Relaxed structures from a DFT study of these cases:
- an As dangling bond (backed by one As, one Ga and one In) with added Cl near the interface of Al2O3 on As-terminated In0.5Ga0.5As(001)
- an As dangling bond (backed by one As, one Ga and one In) near the interface of Al2O3 on As-terminated In0.5Ga0.5As(001)

They can include metastable forms and reference structures, such as a clean host or a free molecule. Learned potentials proposed many of the starting structures, and made any amorphous part.

A periodic cell (Al58As56ClGa24H3In24O81, charge +2), relaxed in r2SCAN:
247
Lattice="11.849 0 0 0 11.7451 0 -0.5169 -0.4714 31.2563" pbc="T T T"
As 7.924 2.43 0.127
As 4.07 4.712 0.169
As 10.539 4.821 0.325
As 7.998 7.739 0.289
As 1.488 1.267 0.36
H 5.133 5.781 0.407
As 0.549 6.502 0.351
As 3.424 9.356 0.643
Ga 8.536 0.418 1.338
As 8.992 9.753 1.396
In 5.666 8.502 1.549
In 11.619 2.819 1.645
In 5.642 3.032 1.675
Ga 2.736 11.441 1.699
Ga 2.468 5.677 1.805
In 11.598 8.595 1.805
Ga 8.948 5.924 1.858
As 4.21 1.266 3.048
As 9.979 1.329 3.131
As 7.343 4.422 3.138
As 4.027 7.082 3.169
As 7.322 9.735 3.248
As 1.416 4.049 3.291
As 1.313 10.109 3.252
As 10.178 7.176 3.526
Ga 8.654 2.857 4.6
Ga 2.765 8.613 4.646
In 5.842 11.607 4.57
Ga 2.841 2.636 4.68
In 5.653 5.692 4.707
In 11.525 11.536 4.674
In 11.758 5.566 4.808
Ga 8.677 8.483 4.907
As 4.195 10.107 6.039
As 1.39 1.218 6.104
As 7.374 1.319 6.098
As 4.129 4.145 6.167
As 10.031 4.185 6.185
As 1.456 7.157 6.177
As 10.011 10.082 6.222
As 7.24 7.077 6.27
In 5.754 2.708 7.638
In 11.682 2.713 7.615
Ga 2.782 5.662 7.621
In 11.661 8.603 7.649
Ga 2.796 11.523 7.57
Ga 8.687 11.587 7.636
Ga 8.665 5.646 7.678
In 5.695 8.664 7.662
As 4.133 1.24 9.08
As 10.071 1.269 9.083
As 1.4 4.225 9.072
As 7.314 4.194 9.128
As 4.128 7.125 9.079
As 10.034 7.145 9.101
As 1.443 10.072 9.074
As 7.322 10.132 9.097
Ga 8.719 2.743 10.546
Ga 2.781 2.757 10.522
In -0.165 11.549 10.547
In 5.7 5.684 10.591
In 11.617 5.657 10.57
Ga 2.763 8.568 10.554
Ga 8.688 8.658 10.569
In 5.75 11.572 10.618
As 1.39 1.342 11.981
As 7.361 1.352 12.033
As 4.121 4.182 12.047
As 1.363 7.125 12.011
As 7.306 7.177 12.008
As 4.172 10.002 11.993
As 10.081 10.119 12.03
As 10.068 4.152 12.05
Ga 2.796 -0.188 13.302
Ga 8.653 5.662 13.41
Ga 8.769 -0.064 13.484
Ga 2.674 5.615 13.476
In -0.195 8.62 13.518
In -0.169 2.742 13.605
In 5.795 2.806 13.57
In 5.754 8.596 13.606
As 4.139 1.211 14.788
As 1.431 10.222 14.81
As 4.006 7.057 14.915
As 9.967 7.098 14.862
As 7.415 10.239 14.884
As 10.122 1.3 15.145
As 1.384 4.209 15.132
As 7.317 4.38 15.06
Ga 2.857 8.816 16.244
Ga 8.768 8.735 16.304
In 5.627 -0.23 16.381
Ga 2.77 2.485 16.402
Ga 8.699 2.9 16.482
In 11.523 5.747 16.481
In 5.513 5.685 16.587
In -0.102 11.484 16.631
As 0.762 7.938 17.477
As 6.577 7.944 17.499
H 8.42 0.296 17.749
As 2.124 0.547 17.785
As 7.318 1.338 17.779
As 4.539 3.481 17.753
As 4.648 9.56 17.833
As 10.638 9.422 17.904
As 9.979 4.489 18.23
H 1.093 7.664 18.93
Al 3.004 3.974 19.447
O 9.628 -0.256 19.727
O 1.401 4.684 19.743
O 6.868 5.918 19.815
Al -0.161 3.751 19.858
Al 8.624 5.728 19.949
Al 6.913 7.868 19.903
O 0.009 1.963 19.959
Al 1.577 1.053 20.095
Al 7.475 1.761 20.216
O 6.938 9.646 20.159
O 4.549 0.372 20.287
O 8.772 7.504 20.382
Al 10.416 1.041 20.496
O 9.154 2.333 20.505
Al 8.346 10.68 20.516
O 2.747 2.503 20.641
O 3.817 5.188 20.552
O 6.101 2.819 20.694
Al 5.653 10.856 20.653
Al 4.506 1.982 20.753
Al 5.47 5.777 20.877
O 7.152 0.183 20.975
Al 2.119 5.868 21.044
O 5.45 7.546 21.084
O 1.157 -0.113 21.305
O 2.624 7.541 21.427
O 11.143 3.899 21.568
O 8.747 4.971 21.569
O 0.378 6.417 21.608
Al 9.848 8.261 21.65
O -0.316 8.919 21.879
O 9.119 9.876 21.885
Al 9.355 3.339 21.99
Al 4.135 8.349 22.011
O 4.744 10.065 22.018
O 10.511 0.717 22.268
O 6.252 5.156 22.397
Al 1.066 7.866 22.429
Al 0.643 10.43 22.414
O 4.419 2.678 22.488
Al 6.189 3.354 22.451
O 1.973 4.765 22.486
O 7.803 2.569 22.615
Al 0.176 5.008 22.629
Al 2.702 3.202 22.735
Al 7.948 5.91 22.891
O 9.275 7.186 22.975
O 1.92 9.409 23.061
Al 9.737 10.832 23.244
O 1.23 2.41 23.312
Al 11.405 1.803 23.357
O 10.11 2.989 23.643
Al 4.811 11.006 23.581
O 5.918 0.781 23.737
O 4.1 7.758 23.717
O 11.407 10.767 23.874
O 8.492 0.037 24.024
Al 7.513 1.5 23.997
O 3.554 0.547 24.095
O 1.214 7.292 24.135
O 6.133 3.202 24.306
O 8.346 4.868 24.344
O 11.437 5.175 24.32
O 7.095 7.036 24.258
Al 4.651 1.977 24.399
O 6.144 10.033 24.379
O 9.04 9.455 24.538
O 3.222 3.333 24.588
Al 8.809 7.733 24.615
Al 2.578 8.591 24.569
Al 5.393 7.238 24.783
Al 9.963 4.27 24.871
O 3.773 10.003 24.851
Al 6.689 4.724 25.047
Al 7.717 10.485 24.991
O -0.065 1.429 25.062
Al 1.503 2.429 25.196
O 5.103 5.53 25.229
Al 0.821 6.033 25.374
Al -0.163 -0.271 25.494
Al 3.014 -0.255 25.643
O 7.949 1.711 25.786
Al 3.613 4.66 25.757
O 1.374 10.778 25.929
O 2.505 5.957 25.956
O 9.604 7.027 25.953
Al 5.309 9.902 25.997
O 4.962 2 26.22
O 1.008 3.786 26.198
O 2.459 1.354 26.253
O 5.336 8.14 26.318
O 2.233 8.475 26.321
O 9.891 3.473 26.434
O 10.354 0.042 26.625
Al 9.575 1.663 26.635
O 7.07 10.341 26.621
Al 6.585 2.417 26.662
O 6.837 4.184 26.7
O 4.38 11.153 26.892
O 0.313 6.671 27.033
Al 10.608 7.634 27.219
O 11.205 9.297 27.275
Al 1.172 9.616 27.347
O 3.56 3.901 27.398
Al 3.537 2.093 27.458
Al 2.233 7.047 27.463
Al 1.127 3.709 27.948
Al 5.26 7.683 28.05
O 6.88 2.116 28.342
Al 9.711 3.788 28.262
Al 6.786 4.907 28.304
O 3.89 6.586 28.251
Al 7.659 10.139 28.291
Al 10.667 10.758 28.278
O 9.377 2.033 28.396
O 6.634 6.642 28.421
O 8.343 8.582 28.43
O 0.565 11.208 28.363
O 1.871 2.196 28.571
O -0.472 4.203 28.621
Al 4.76 11.298 28.643
O 8.481 4.977 28.745
O 1.765 5.312 28.681
O 1.837 8.487 28.661
O 8.984 11.253 28.702
O 10.299 6.843 28.791
O 4.75 9.205 28.807
O 4.433 1.419 28.869
Al 3.65 4.934 28.915
Al 7.998 0.939 29.139
Al -0.027 5.887 29.08
Al 8.444 6.953 29.055
O 6.516 11.299 29.059
O 5.431 4.197 29.19
Al 1.647 0.525 29.274
O 3.043 11.086 29.268
Al 5.657 2.452 29.594
Al 3.108 9.312 29.586
Cl 10.859 9.814 30.454

A periodic cell (Al58As56ClGa24H3In24O81), relaxed in r2SCAN:
247
Lattice="11.849 0 0 0 11.7451 0 -0.5169 -0.4714 31.2563" pbc="T T T"
As 7.904 2.406 0.139
As 4.065 4.7 0.177
As 1.916 1.649 0.332
As 7.994 7.713 0.293
As 10.543 4.799 0.362
H 5.11 5.806 0.381
As 0.545 6.484 0.458
As 3.389 9.337 0.6
Ga 8.547 0.407 1.367
As 8.987 9.736 1.381
In 11.725 2.735 1.541
In 5.626 8.493 1.536
Ga 2.699 11.484 1.57
In 5.601 2.995 1.698
Ga 2.492 5.627 1.872
Ga 8.939 5.896 1.876
In 11.568 8.598 1.882
As 4.21 1.207 3.064
As 10.029 1.341 3.099
As 7.332 4.392 3.138
As 4.056 7.067 3.189
As 7.314 9.717 3.233
As 1.348 10.138 3.213
As 1.382 4.008 3.314
As 10.159 7.146 3.557
Ga 8.677 2.842 4.583
Ga 2.77 8.619 4.626
In 5.869 11.612 4.583
Ga 2.864 2.623 4.672
In 5.657 5.668 4.719
In 11.541 11.524 4.657
In -0.067 5.557 4.827
Ga 8.668 8.483 4.913
As 4.207 10.101 6.039
As 1.403 1.203 6.103
As 7.408 1.312 6.105
As 4.144 4.12 6.178
As 10.041 4.17 6.186
As 1.469 7.167 6.179
As 10.025 10.076 6.217
As 7.244 7.066 6.278
In 5.767 2.691 7.641
In 11.692 2.694 7.608
Ga 2.796 5.651 7.611
Ga 2.804 11.51 7.569
Ga 8.71 11.579 7.639
Ga 8.674 5.632 7.676
In 11.674 8.598 7.651
In 5.698 8.652 7.662
As 4.144 1.226 9.088
As 10.088 1.259 9.096
As 1.407 4.212 9.069
As 7.325 4.18 9.136
As 4.133 7.113 9.086
As 10.043 7.134 9.105
As 1.453 10.066 9.086
As 7.331 10.124 9.096
Ga 2.784 2.743 10.522
Ga 8.733 2.733 10.552
In 11.629 5.639 10.565
In 5.71 5.671 10.591
Ga 2.775 8.556 10.558
Ga 8.692 8.647 10.566
In -0.153 11.541 10.556
In 5.754 11.553 10.62
As 1.399 1.331 11.998
As 7.366 1.34 12.041
As 1.367 7.111 12.016
As 7.306 7.171 12.016
As 4.182 9.99 12.006
As 10.088 10.107 12.036
As 10.077 4.144 12.063
As 4.124 4.176 12.056
Ga 2.8 11.538 13.316
Ga 8.661 5.657 13.412
Ga 8.774 -0.078 13.488
Ga 2.678 5.61 13.49
In -0.186 8.604 13.515
In -0.158 2.733 13.616
In 5.795 2.792 13.57
In 5.756 8.586 13.614
As 4.139 1.2 14.802
As 1.421 10.21 14.82
As 4.007 7.057 14.939
As 9.969 7.094 14.872
As 7.423 10.224 14.894
As 7.316 4.376 15.061
As 10.128 1.29 15.155
As 1.393 4.196 15.151
Ga 8.786 8.733 16.32
Ga 2.85 8.816 16.262
In 5.639 -0.24 16.376
Ga 2.781 2.467 16.431
Ga 8.7 2.892 16.473
In 11.529 5.745 16.481
In 5.523 5.679 16.597
In -0.088 11.469 16.637
As 0.759 7.932 17.499
As 6.58 7.946 17.506
H 8.426 0.298 17.754
As 2.119 0.536 17.813
As 7.319 1.336 17.778
As 4.551 3.476 17.776
As 4.654 9.566 17.85
As 10.642 9.415 17.934
As 9.973 4.496 18.233
H 1.086 7.639 18.949
Al 2.999 3.977 19.442
O 9.625 -0.244 19.735
O 1.398 4.69 19.733
Al -0.169 3.761 19.849
O 6.873 5.918 19.818
Al 6.917 7.871 19.902
O 0.003 1.974 19.965
Al 8.628 5.731 19.957
Al 1.572 1.065 20.103
Al 7.476 1.763 20.206
O 6.944 9.649 20.163
O 4.55 0.39 20.29
O 8.771 7.507 20.394
Al 10.413 1.052 20.502
O 9.149 2.342 20.511
O 3.815 5.198 20.545
Al 8.345 10.687 20.522
Al 5.648 10.861 20.633
Al 4.509 2.006 20.732
O 2.738 2.518 20.652
O 6.114 2.829 20.693
Al 5.471 5.779 20.873
O 7.148 0.188 20.97
Al 2.118 5.879 21.028
O 5.453 7.548 21.076
O 1.147 -0.096 21.319
O 2.628 7.554 21.404
O 11.135 3.914 21.558
O 8.744 4.982 21.582
O 0.378 6.433 21.581
Al 9.849 8.27 21.656
O -0.316 8.932 21.877
O 9.12 9.886 21.891
Al 9.349 3.347 21.996
Al 4.14 8.355 21.998
O 4.744 10.071 22.004
O 10.504 0.729 22.274
Al 6.19 3.361 22.449
O 6.249 5.163 22.395
Al 1.074 7.881 22.404
Al 0.637 10.443 22.424
O 4.42 2.696 22.473
O 1.966 4.779 22.47
O 7.804 2.578 22.625
Al 0.169 5.028 22.607
Al 2.7 3.214 22.717
Al 7.944 5.927 22.901
O 9.291 7.194 22.984
O 1.921 9.419 23.049
O 1.224 2.43 23.298
Al 9.73 10.842 23.255
Al 11.403 1.814 23.358
O 10.109 3.001 23.644
Al 4.81 11.013 23.569
O 5.908 0.789 23.733
O 4.107 7.759 23.7
O 11.401 10.778 23.879
O 8.482 0.051 24.027
Al 7.497 1.513 24.009
O 3.547 0.552 24.071
O 1.24 7.285 24.092
O 7.099 7.072 24.226
O 6.13 3.2 24.3
O 11.424 5.193 24.291
Al 4.639 1.984 24.396
O 8.338 4.88 24.356
O 6.144 10.045 24.369
O 9.039 9.47 24.535
O 3.221 3.351 24.571
Al 8.809 7.747 24.621
Al 2.583 8.59 24.557
Al 5.4 7.238 24.767
O 3.772 10.009 24.829
Al 9.965 4.282 24.875
Al 7.713 10.494 24.996
O -0.057 1.438 25.055
Al 6.693 4.7 25.064
Al 1.498 2.447 25.181
O 5.123 5.53 25.222
Al 0.843 6.025 25.328
Al -0.171 -0.256 25.506
Al 3.009 -0.248 25.625
O 7.917 1.71 25.802
Al 3.624 4.666 25.754
O 2.526 5.969 25.924
O 1.371 10.791 25.919
O 9.566 7.033 25.974
Al 5.302 9.9 25.986
O 2.459 1.368 26.213
O 4.938 2.026 26.218
O 0.992 3.821 26.161
O 5.329 8.137 26.298
O 2.241 8.493 26.305
O 9.878 3.471 26.435
O 10.326 0.052 26.608
O 7.062 10.326 26.618
Al 9.542 1.661 26.652
Al 6.557 2.407 26.696
O 6.829 4.171 26.716
O 0.325 6.704 26.911
O 4.388 11.174 26.857
Al 10.644 7.603 27.205
O 11.19 9.293 27.254
Al 1.158 9.629 27.337
O 3.531 3.92 27.397
Al 2.185 7.05 27.443
Al 3.49 2.106 27.464
Al 1.099 3.739 27.92
Al 5.233 7.679 28.034
O 3.858 6.588 28.24
Al 9.691 3.79 28.271
Al 6.768 4.914 28.316
Al 7.634 10.134 28.297
Al 10.642 10.73 28.294
O 0.527 11.218 28.343
O 9.342 2.042 28.401
O 6.848 2.115 28.372
O 6.612 6.646 28.409
O 1.835 2.209 28.498
O 8.325 8.583 28.455
O 11.357 4.192 28.635
O 1.805 8.487 28.637
Al 4.729 11.304 28.62
O 8.468 4.989 28.744
O 1.712 5.342 28.679
O 8.955 11.261 28.681
O 10.33 6.826 28.79
O 4.727 9.211 28.765
O 4.403 1.425 28.859
Al 3.621 4.946 28.926
O 6.485 11.295 29.049
Al 8.447 6.954 29.067
Al 7.967 0.933 29.161
O 5.407 4.202 29.188
O 3.003 11.079 29.19
Al 1.6 0.535 29.282
Al -0.066 5.829 29.26
Al 5.612 2.456 29.623
Al 3.083 9.315 29.561
Cl 10.816 9.787 30.412

A periodic cell (Al58As56ClGa24H3In24O81, net moment 2 μB), relaxed in r2SCAN:
247
Lattice="11.849 0 0 0 11.7451 0 -0.5169 -0.4714 31.2563" pbc="T T T"
As 4.084 4.699 0.19
As 1.447 1.231 0.311
As 7.888 2.079 0.263
As 7.971 7.636 0.266
As 10.55 4.805 0.381
H 5.186 5.721 0.436
As 0.568 6.484 0.482
As 3.405 9.3 0.607
As 9.362 9.63 0.609
In 5.703 8.628 1.56
In 11.609 2.808 1.692
In 5.656 2.927 1.671
Ga 2.708 11.378 1.682
Ga 8.389 11.705 1.713
In 11.483 8.593 1.84
Ga 2.53 5.689 1.868
Ga 8.899 5.882 1.866
As 4.093 1.275 3.054
As 9.985 1.283 3.119
As 7.309 4.37 3.139
As 4.094 7.135 3.188
As 1.276 10.082 3.245
As 7.18 10.101 3.208
As 1.373 4.096 3.322
As 10.049 7.213 3.527
Ga 8.624 2.796 4.587
Ga 2.724 8.611 4.646
Ga 2.792 2.68 4.695
In 5.648 5.69 4.709
In 5.627 11.615 4.677
In 11.542 11.569 4.687
In 11.663 5.618 4.801
Ga 8.592 8.701 4.774
As 1.363 1.257 6.139
As 7.284 1.324 6.101
As 4.05 10.11 6.135
As 4.111 4.166 6.176
As 9.968 4.187 6.168
As 1.398 7.167 6.174
As 7.221 7.196 6.179
As 9.981 10.136 6.209
In 11.623 2.745 7.615
Ga 2.741 5.676 7.608
Ga 8.617 5.717 7.609
In 11.613 8.628 7.636
Ga 2.709 11.55 7.635
Ga 8.629 11.62 7.62
In 5.717 2.739 7.661
In 5.651 8.676 7.654
As 4.097 1.266 9.105
As 10.018 1.295 9.083
As 1.361 4.241 9.074
As 7.282 4.26 9.108
As 4.08 7.142 9.079
As 9.99 7.166 9.092
As 1.361 10.094 9.114
As 7.279 10.151 9.092
Ga 2.739 2.777 10.533
Ga 8.682 2.791 10.528
In 5.712 -0.159 10.621
In 5.659 5.71 10.59
In 11.582 5.678 10.557
Ga 2.724 8.588 10.555
Ga 8.644 8.678 10.561
In 11.616 11.584 10.568
As 1.351 1.358 11.998
As 7.33 1.383 12.027
As 1.324 7.14 12.015
As 7.265 7.201 12.016
As 4.139 10.019 11.999
As 10.033 10.133 12.046
As 4.085 4.208 12.062
As 10.038 4.177 12.054
Ga 2.761 -0.179 13.311
Ga 8.626 5.687 13.407
Ga 8.73 -0.041 13.486
Ga 2.641 5.644 13.49
In -0.223 8.636 13.517
In -0.194 2.769 13.612
In 5.765 2.822 13.569
In 5.717 8.62 13.611
As 4.112 1.223 14.794
As 1.395 10.233 14.823
As 3.976 7.087 14.939
As 9.939 7.117 14.872
As 7.384 10.256 14.893
As 10.102 1.315 15.149
As 1.364 4.225 15.148
As 7.295 4.4 15.061
Ga 2.826 8.843 16.273
Ga 8.754 8.76 16.311
In 5.605 -0.215 16.383
Ga 2.764 2.499 16.422
Ga 8.682 2.912 16.471
In 11.504 5.772 16.481
In -0.11 -0.247 16.636
In 5.5 5.705 16.587
As 0.73 7.959 17.501
As 6.563 7.96 17.509
H 8.415 0.307 17.734
As 2.11 0.56 17.798
As 7.311 1.348 17.777
As 4.555 3.493 17.754
As 10.612 9.443 17.924
As 4.641 9.582 17.862
As 9.985 4.501 18.244
H 1.05 7.664 18.953
Al 3.025 3.973 19.445
O 9.641 -0.221 19.732
O 1.426 4.689 19.745
O 6.897 5.915 19.819
Al -0.148 3.772 19.857
Al 6.939 7.868 19.901
O 0.023 1.987 19.968
Al 8.65 5.727 19.972
Al 1.592 1.078 20.095
Al 7.497 1.764 20.202
O 6.97 9.648 20.157
O 4.568 0.388 20.296
O 8.792 7.505 20.398
Al 10.434 1.067 20.504
O 9.166 2.353 20.519
Al 8.37 10.689 20.511
O 3.846 5.186 20.553
Al 5.671 10.858 20.626
O 2.767 2.516 20.651
O 6.134 2.823 20.704
Al 4.531 1.998 20.755
Al 5.499 5.775 20.879
O 7.17 0.188 20.965
Al 2.152 5.867 21.038
O 5.48 7.545 21.077
O 1.165 -0.086 21.305
O 2.661 7.546 21.393
O 11.163 3.912 21.574
O 8.767 4.981 21.6
O 0.412 6.422 21.593
Al 9.873 8.269 21.656
O -0.283 8.929 21.851
O 9.151 9.89 21.879
Al 9.376 3.347 22.012
Al 4.167 8.354 21.995
O 4.777 10.068 22.003
O 10.527 0.746 22.277
O 6.273 5.16 22.403
Al 1.108 7.887 22.378
Al 0.671 10.441 22.401
O 4.445 2.693 22.489
Al 6.218 3.358 22.458
O 2.005 4.78 22.492
O 7.834 2.58 22.644
Al 0.205 5.02 22.624
Al 2.732 3.214 22.745
Al 7.966 5.923 22.922
O 9.325 7.188 22.987
O 1.972 9.427 23.013
Al 9.76 10.855 23.236
O 1.259 2.432 23.314
Al 11.438 1.821 23.363
Al 4.848 11.011 23.566
O 5.939 0.784 23.733
O 10.145 3.009 23.666
O 4.136 7.748 23.696
O 11.43 10.76 23.85
O 8.516 0.055 24.026
Al 7.522 1.512 24.023
O 3.58 0.55 24.089
O 1.26 7.33 24.078
O 7.13 7.082 24.221
O 6.156 3.185 24.308
O -0.382 5.196 24.315
Al 4.678 1.974 24.413
O 8.36 4.877 24.387
O 6.186 10.044 24.362
Al 2.62 8.608 24.539
O 9.083 9.469 24.522
O 3.256 3.322 24.603
Al 8.844 7.748 24.622
Al 5.429 7.219 24.764
O 3.821 10.001 24.818
Al 9.999 4.285 24.903
O -0.009 1.4 25.043
Al 7.756 10.486 24.984
Al 6.719 4.663 25.101
Al 1.539 2.402 25.21
O 5.153 5.513 25.24
Al 0.851 6.108 25.31
Al -0.128 -0.291 25.476
Al 3.056 -0.268 25.631
O 7.939 1.681 25.826
Al 3.643 4.652 25.772
O 1.42 10.733 25.84
O 2.513 5.928 25.918
O 9.603 7.031 25.974
Al 5.352 9.878 25.977
O 4.986 1.988 26.239
O 1.011 3.721 26.221
O 2.496 1.324 26.269
O 5.358 8.12 26.295
O 2.303 8.456 26.291
O 9.899 3.453 26.455
O 10.358 0.036 26.578
O 7.119 10.281 26.606
Al 9.568 1.644 26.66
O 6.844 4.121 26.747
Al 6.595 2.357 26.758
O 0.346 6.728 26.906
O 4.426 11.128 26.868
Al 10.653 7.607 27.23
O 11.234 9.295 27.228
Al 1.21 9.596 27.285
O 3.58 3.903 27.414
Al 2.205 7.019 27.449
Al 3.555 2.091 27.484
Al 1.127 3.709 27.957
Al 5.253 7.65 28.028
O 3.881 6.557 28.236
Al 10.716 10.776 28.211
O 0.617 11.268 28.209
Al 9.723 3.748 28.297
Al 6.785 4.868 28.344
Al 7.708 10.078 28.278
O 9.393 1.992 28.42
O 6.912 2.079 28.436
O 6.633 6.604 28.376
O 8.4 8.521 28.427
O 1.912 2.209 28.582
O 1.839 8.485 28.618
Al 4.783 11.254 28.628
O -0.465 4.154 28.677
O 1.728 5.329 28.685
O 9.022 11.206 28.679
O 8.494 4.949 28.752
O 10.362 6.795 28.807
O 4.747 9.177 28.781
O 4.465 1.383 28.869
Al 3.655 4.921 28.95
O 6.544 11.228 29.02
Al 8.46 6.892 29.062
Al 1.67 0.517 29.225
Al 8.007 0.854 29.207
O 5.444 4.145 29.232
O 3.051 11.067 29.229
Al -0.046 5.796 29.299
Al 3.103 9.294 29.571
Al 5.668 2.391 29.693
Cl 11.146 9.923 30.304

A periodic cell (Al58As56ClGa24H3In24O81, charge -1, net moment 1 μB), relaxed in r2SCAN:
247
Lattice="11.849 0 0 0 11.7451 0 -0.5169 -0.4714 31.2563" pbc="T T T"
As 7.879 1.995 0.243
As 4.125 4.682 0.202
As 9.516 9.716 0.162
As 10.637 4.797 0.313
As 0.623 6.522 0.292
As 8.071 7.685 0.265
As 1.857 1.448 0.449
H 5.228 5.714 0.405
As 3.482 9.285 0.671
In 5.722 2.893 1.643
In 5.807 8.619 1.575
In 11.483 8.657 1.621
In 11.737 2.849 1.683
Ga 2.793 11.369 1.747
Ga 8.607 11.504 1.659
Ga 2.537 5.751 1.786
Ga 8.997 5.885 1.813
As 4.172 1.296 3.107
As 10.061 1.294 3.052
As 7.378 4.377 3.091
As 4.146 7.133 3.167
As 1.284 10.049 3.198
As 7.248 10.117 3.217
As 1.433 4.182 3.328
As 10.142 7.29 3.428
Ga 8.699 2.804 4.527
Ga 2.768 8.619 4.605
In 11.594 11.585 4.635
Ga 2.842 2.727 4.682
In 5.711 5.686 4.67
Ga 8.652 8.705 4.725
In 5.715 11.622 4.684
In 11.701 5.696 4.763
As 1.407 1.276 6.111
As 7.365 1.349 6.092
As 10.021 4.224 6.125
As 7.281 7.201 6.149
As 4.093 10.127 6.112
As 4.171 4.191 6.176
As 1.451 7.197 6.172
As 10.035 10.152 6.18
Ga 8.691 -0.113 7.599
In 5.774 2.75 7.639
In 11.663 2.769 7.57
Ga 2.79 5.696 7.593
Ga 8.662 5.727 7.583
In 5.698 8.683 7.612
In 11.657 8.656 7.615
Ga 2.752 11.569 7.605
As 4.139 1.283 9.089
As 10.066 1.322 9.069
As 1.4 4.253 9.056
As 7.326 4.275 9.101
As 4.126 7.166 9.07
As 10.032 7.185 9.075
As 1.403 10.12 9.105
As 7.321 10.162 9.07
Ga 2.773 2.79 10.515
Ga 8.718 2.803 10.518
In 11.617 5.689 10.533
Ga 2.761 8.607 10.539
Ga 8.679 8.691 10.54
In 5.749 -0.152 10.595
In 11.652 -0.141 10.553
In 5.696 5.722 10.574
As 1.383 1.376 11.994
As 7.357 1.392 12.019
As 10.068 4.196 12.049
As 1.353 7.153 12.003
As 7.297 7.215 12.009
As 4.17 10.039 11.994
As 10.064 10.15 12.037
As 4.113 4.226 12.055
Ga 2.786 -0.164 13.306
Ga 8.65 5.701 13.403
Ga 8.751 -0.033 13.477
Ga 2.662 5.656 13.483
In -0.2 8.643 13.503
In -0.173 2.783 13.603
In 5.784 2.829 13.556
In 5.741 8.63 13.597
As 4.128 1.239 14.8
As 1.413 10.243 14.817
As 3.995 7.103 14.935
As 9.96 7.128 14.877
As 7.405 10.263 14.893
As 10.117 1.331 15.145
As 7.31 4.411 15.059
As 1.378 4.237 15.152
Ga 8.771 8.769 16.317
Ga 2.839 8.853 16.27
In 5.621 -0.209 16.375
Ga 2.768 2.506 16.428
Ga 8.691 2.922 16.47
In 11.511 5.774 16.495
In -0.102 -0.24 16.621
In 5.51 5.714 16.582
As 0.743 7.968 17.505
As 6.571 7.968 17.521
H 8.416 0.323 17.74
As 2.1 0.572 17.808
As 7.313 1.363 17.776
As 4.537 3.519 17.772
As 10.627 9.456 17.93
As 4.652 9.597 17.865
As 9.975 4.511 18.267
H 1.069 7.684 18.958
Al 2.99 3.989 19.452
O 9.598 -0.229 19.744
O 1.388 4.696 19.775
O 6.86 5.912 19.843
Al -0.18 3.773 19.903
Al 6.899 7.858 19.92
O -0.005 1.983 19.992
Al 8.616 5.719 19.99
Al 1.571 1.078 20.109
Al 7.477 1.759 20.207
O 6.928 9.633 20.186
O 4.526 0.388 20.294
O 8.759 7.497 20.403
Al 10.403 1.055 20.511
O 9.146 2.348 20.536
Al 8.326 10.682 20.525
O 2.744 2.526 20.637
O 3.806 5.196 20.566
Al 5.617 10.847 20.621
Al 4.504 2.004 20.736
O 6.114 2.82 20.702
Al 5.459 5.77 20.9
O 7.124 0.182 20.956
Al 2.103 5.873 21.064
O 5.428 7.538 21.097
O 1.145 -0.094 21.319
O 2.589 7.551 21.412
O 11.148 3.896 21.629
O 8.73 4.965 21.616
O 0.361 6.392 21.662
Al 9.837 8.255 21.659
O -0.322 8.915 21.843
O 9.117 9.879 21.884
Al 9.346 3.337 22.038
Al 4.101 8.342 22.013
O 4.698 10.058 21.99
O 10.509 0.728 22.281
O 6.236 5.143 22.419
Al 1.039 7.869 22.431
Al 0.631 10.424 22.402
O 4.421 2.678 22.479
Al 6.188 3.339 22.46
O 2.021 4.823 22.533
O 7.804 2.558 22.649
Al 0.209 4.987 22.712
Al 2.734 3.248 22.751
Al 7.929 5.904 22.944
O 9.288 7.171 22.986
O 1.914 9.406 23.046
Al 9.724 10.838 23.247
Al 11.438 1.846 23.312
O 1.23 2.516 23.262
Al 4.772 10.982 23.56
O 5.894 0.744 23.727
O 10.115 2.988 23.692
O 4.064 7.715 23.707
O 11.385 10.702 23.861
O 8.453 0.023 24.011
Al 7.475 1.491 24.028
O 3.527 0.511 24.1
O 7.097 7.068 24.232
O 1.131 7.359 24.162
O 6.126 3.143 24.305
O 6.096 9.988 24.323
Al 4.642 1.929 24.422
O 8.318 4.861 24.413
O 11.433 5.18 24.396
O 9.029 9.458 24.517
O 3.237 3.291 24.602
Al 8.832 7.733 24.621
Al 2.534 8.584 24.594
Al 5.379 7.176 24.747
O 3.746 9.959 24.837
O 0.075 1.337 24.92
Al 9.959 4.257 24.939
Al 7.663 10.443 24.929
Al 6.664 4.619 25.114
Al 1.549 2.371 25.192
O 5.095 5.475 25.228
Al -0.111 -0.297 25.446
Al 0.704 6.187 25.455
Al 3.01 -0.313 25.669
O 7.922 1.651 25.819
Al 3.562 4.639 25.782
O 2.407 5.902 25.94
O 9.696 7.083 25.94
O 1.37 10.688 25.928
Al 5.283 9.817 25.965
O 4.976 1.905 26.226
O 2.484 1.287 26.269
O 0.998 3.624 26.253
O 5.291 8.06 26.281
O 2.208 8.408 26.352
O 9.846 3.448 26.491
O 7.041 10.185 26.549
O 10.513 0.18 26.632
Al 9.522 1.666 26.7
Al 6.569 2.3 26.765
O 6.797 4.07 26.753
O 4.386 11.063 26.885
O 0.292 6.674 27.179
O 3.61 3.844 27.387
Al 10.224 7.839 27.432
Al 1.151 9.558 27.416
Al 3.554 2.039 27.485
Al 2.204 6.973 27.515
O 11.149 9.363 27.461
Al 1.113 3.619 27.985
Al 5.217 7.582 28.013
O 3.875 6.479 28.228
O 8.51 8.392 28.164
Al 7.703 9.972 28.184
Al 6.746 4.824 28.346
Al 10.746 11.007 28.271
O 6.901 1.958 28.415
Al 9.702 3.719 28.387
O 6.614 6.573 28.376
O 0.709 11.145 28.403
O 8.951 11.158 28.417
O 9.368 1.968 28.452
O 1.934 2.141 28.596
O 11.374 4.159 28.624
Al 4.802 11.194 28.638
O 1.784 5.21 28.671
O 1.856 8.432 28.706
O 8.434 4.891 28.785
O 4.752 9.092 28.778
O 4.473 1.323 28.859
O 10.233 6.766 28.867
Al 3.638 4.834 28.952
Al -0.033 5.884 28.97
O 6.554 11.086 29.009
Al 8.393 6.818 29.138
Al 8.011 0.752 29.208
O 5.437 4.063 29.225
Al 1.774 0.477 29.346
O 3.127 11.004 29.311
Al 3.149 9.237 29.633
Al 5.693 2.313 29.701
Cl 10.657 -0.066 30.505
